| Compound | Space group | Method | Remark | E_form [eV/atom] |
|---|---|---|---|---|
| rhombohedral CaGeF6 | R-3 | vdW-DF2 | - | -3.20 |
| tetragonal YCo2SiP | I4mm | DFT-PBEsol | - | -1.05 |
| tetragonal Al3BN2P2 | P-4m2 | DFT-r2SCAN | - | -0.88 |
| Ca2AuB | R3m | DFT-r2SCAN | - | -0.18 |
| CrW3Cu4Al4 | I4mm | DFT-HSE06 | - | -0.01 |
| orthorhombic In4GaPAs4 | Imm2 | DFT-r2SCAN | - | -0.38 |
| tetragonal Cd4SnTe5 | I4/mmm | PET-OMat-S (machine-learned potential) | - | -0.29 |
| Ag2CdSiSe3Te | Cm | DFT (LDA) | doubtful: it includes the strain energy of another functional's geometry | -0.21 |
| Hf2ZrN | Cmmm | OFR2 | - | -1.08 |
| hexagonal Mo4Ni3 | P6/mmm | SCAN | doubtful: it includes the strain energy of another functional's geometry | 0.06 |
| hexagonal Ti4GaAlN2 | P-6m2 | PET-MAD-S 1.6 (machine-learned potential) | - | -1.34 |
| Cs2KAg3C6 | C2/m | PET-OMAD-S (machine-learned potential) | - | 0.45 |
| monoclinic KRbTlI3 | C2/c | optB86b-vdW | doubtful: it includes the strain energy of another functional's geometry | -1.49 |
| cubic LiNbOsGe | F-43m | MACE-MPA-0+D3(BJ) (machine-learned potential) | - | -0.39 |
| V4GaC2P | P-6m2 | PET-OMAD-S (machine-learned potential) | - | -0.70 |
| HfGa5 | Cmmm | PET-MAD-S 1.6 (machine-learned potential) | - | -0.18 |
| Fe2Co3Ge | P-3m1 | MS-PBEl | doubtful: it includes the strain energy of another functional's geometry | -0.29 |
| hexagonal Zn6InSn | P-6m2 | r2SCAN+D3(BJ) | - | 0.18 |
| hexagonal AlPdGa | P-6m2 | DFT-r2SCAN | - | -0.33 |
| monoclinic Tl2SnCd2Te4 | C2/m | optB88-vdW | doubtful: it includes the strain energy of another functional's geometry | -0.32 |
| K3InCl6 | R-3 | PET-OMAD-S (machine-learned potential) | - | -1.69 |
| monoclinic K2SnCd2Te4 | C2/m | r2SCAN+SOC | - | -0.74 |
| trigonal HfTi4Se10 | P-3m1 | DFT-HSE06 | doubtful: it includes the strain energy of another functional's geometry | -1.32 |
| monoclinic MgAgZn4Al6 | C2/m | revTPSS | doubtful: it includes the strain energy of another functional's geometry | 0.03 |
| monoclinic SrZnP | C2/m | WC | doubtful: it includes the strain energy of another functional's geometry | -0.77 |
| orthorhombic NaPSSe2 | Immm | PET-OMAD-S (machine-learned potential) | - | -0.41 |
| tetragonal SrLu2S2H4 | I4/mmm | SevenNet-0 (machine-learned potential) | - | -1.16 |
| Mg2Hg2Te3Se | Cm | DFT-r2SCAN | - | -0.69 |
| trigonal In5AlP4Sb2 | P3m1 | r2SCAN+D3(BJ)-ATM+SOC | - | -0.28 |
| Ta2WTiC2 | Pm | PET-OMat-S (machine-learned potential) | - | -0.56 |
| cubic PdZn2 | Fm-3m | r2SCAN-L | - | -0.23 |
| Ta2Ru3 | I4/mmm | DFT-HSE06 | doubtful: it includes the strain energy of another functional's geometry | -0.45 |